Compound & Space group & System & Theory & Remark & Result & lab value \\
\hline
Ta2Hf3CrN6 & C2/m & - & BEEF-vdW & - & DOS within ~0.4 eV of EF 0.393 states/eV per atom & - \\
Ga₂InAg₃Se₆ & C2/m, No. 12 & ε_[100] = +1.5%, uniaxial & r²SCAN & doubtful: the cells may differ in a second way, such as a distortion that only some of them made, so their differences needn't come from the stated change & DOS within ~0.4 eV of EF 0.179 states/eV per atom; energy relative to the unstrained structure -1.586 meV atom⁻¹; σ (uniaxial, tension positive) 0.096 GPa & - \\
BaCa2Zn11 & Immm & +2.25% shear strain between [001] and [100] & r²SCAN & - & DOS within ~0.4 eV of EF 0.330 states/eV per atom; energy relative to the unstrained structure 0.721 meV atom⁻¹; τ 0.532 GPa & - \\
Cu3AgAl3 & P1 & P1 order with 42% unlike pairs & r²SCAN & - & DOS within ~0.4 eV of EF 0.263 states/eV per atom; E_rel (reference: P1 ordering, 50% unlike pairs) 1.411 meV atom⁻¹ & - \\
VMo₃S₂Se₆ & Pm, No. 6 & - & rev-vdW-DF2 & - & DOS within ~0.4 eV of EF 0.323 states/eV per atom & - \\
Fe2Mn & C2/m & +3% uniaxial strain along [010] & GGA-PBEsol & - & DOS within ~0.4 eV of EF 1.183 states/eV per atom; highest spin magnetic moment among all atomic sites 1.428 μB; energy relative to the unstrained structure 7.351 meV atom⁻¹; σ (uniaxial, tension positive) 7.671 GPa & - \\
Sn₂InAu₈ & C2/m, No. 12 & - & r²SCAN & - & DOS within ~0.4 eV of EF 0.320 states/eV per atom & - \\
Hf₂SeS & P-3m1, No. 164 & lattice parameters set to Ti₂SeS values & GGA-PBEsol & - & DOS within ~0.4 eV of EF 0.351 states/eV per atom & - \\
Si₃C₂Ge & C222, No. 21 & - & r²SCAN & - & DOS within ~0.4 eV of EF 0.072 states/eV per atom & - \\
Pt2NiAgTi8 & P2/m & - & HSE & - & DOS within ~0.4 eV of EF 0.805 states/eV per atom & - \\
SnGe₁₁ & C222, No. 21 & (010) biaxial strain, ε∥ = -1.5%, ε⊥ = 0 & rVV10 & - & DOS within ~0.4 eV of EF 0.047 states/eV per atom & - \\
L12 Pd₃Fe & - & AFM stacking of FM (001) layers & DFT-LDA & - & DOS within ~0.4 eV of EF 1.130 states/eV per atom; highest spin magnetic moment among all atomic sites 3.247 μB & Pd3Fe (AuCu3 type, Pm-3m): ordered moment 2.73 μB (for Fe, literature value, atomic order possibly incomplete) \\